Computed values

When the aqueous cleavage of the Si-H bond of Si(SiH3)(NH2)(OH)-H (a cluster model of silicon with nitrogen) by HF2⁻ (1 M etchant, 3 more waters treated explicitly, associative channel) is calculated with ωB97M-V/SMD//B3LYP-D4 (remark: this method missed its lab check), the electronic energy of the product complex relative to the isolated reactants is -154.7 kJ mol⁻¹.
When aqueous-phase silicon–nitrogen bond hydrolysis assisted by H₂SO₄ in silicon nitride modeled as the Si(NH₂)₂F-NHSiH₃ cluster (1 M pre-complexed etchant, +3 explicit H2O, associative route) is calculated with ωB97M-V/SMD//B3LYP-D4 (remark: this method missed its lab check), the electronic energy of the product complex relative to the isolated reactants is -207.3 kJ mol⁻¹.
When the aqueous cleavage of the Si-Si bond of SiH3-SiH3 (a cluster model of silicon) by OH⁻ with N(CH3)4⁺ (1 M pre-complexed etchant, +3 explicit H2O, associative route) is calculated with ωB97M-V/SMD//B3LYP-D4 (remark: this method missed its lab check), the electronic energy of the product complex relative to the isolated reactants is -128.7 kJ mol⁻¹.
We ran ωB97M-V/SMD//B3LYP-D4 on the aqueous cleavage of the Ti-O bond of Ti(OH)3-OSi(OH)3 (a cluster model of a silicate of Ti) by HCl (3 further explicit waters, etchant at 1 mol/L, its parts already together, a path on which the metal first binds the new group) (remark: this method missed its lab check; includes the metal's uptake of water; the metal may hold too few waters; forms with a further bridge, which can be much lower, were left out) and found that its electronic energy of the product complex relative to the isolated reactants is -57.3 kJ mol⁻¹.